Task: estimate the r2SCAN+rVV10 with HSE06 band edges result for the TlSbTe2(0001) [R-3m]/SiO2(100) [P43212] interface.
Answer: valence band offset of TlSbTe2 with respect to SiO2 3.97 eV and conduction band offset of TlSbTe2 with respect to SiO2 -3.50 eV

Q: What does r2SCAN+rVV10 give for LiCoO2(0001) [R-3m] on top of Al2O3(0001) [R-3c]?
A: The work of separation W_sep is 2.68 J m-2, the minimum distance across the interface d_min is 1.91 Å and the interfacial dipole shift is -3.76 eV.

Q: What does r2SCAN+rVV10 with HSE06 band edges give for the SrP(10-10) [P-62m]/NaHoS2(10-14) [R-3m] interface (remark: 4f levels left out)?
A: The valence band offset of SrP with respect to NaHoS2 is 1.63 eV and the conduction band offset of SrP with respect to NaHoS2 is -0.342 eV.

Q: What does r2SCAN+rVV10 give for Hf3AlN(021) [Cmcm] on top of TiN(100) [Fm-3m]?
A: The work of separation W_sep is 2.81 J m-2, the minimum distance across the interface d_min is 2.05 Å and the contact potential difference (CPD) is 1.45 eV.